* Lu2SiGeS2 [P-4m2]: optB86b-vdW (remark: doubtful: it includes the strain energy of another functional's geometry) energy of mixing ΔE_mix (reference states: LuGeS and LuSiS, both in space group P4/nmm) 5.972 meV per atom